LAK on r²SCAN geometries gives an O atom (bonded to 2 Ga and 1 Zn; 2.90 Å from the defect) at an O vacancy (charge 0; the missing O was bonded to 2 In and 1 Ga; nearest metals In at 1.0 Å, In at 2.2 Å, Ga at 2.9 Å, Ga at 3.4 Å and Zn at 3.7 Å) in a-InGaZnO4 model prepared by cooling at 270 K/ps (remark: such values missed their lab check; a learned potential made the glass; the structure isn't a minimum in HSE06) a ¹⁷O C_Q of 3.64 MHz.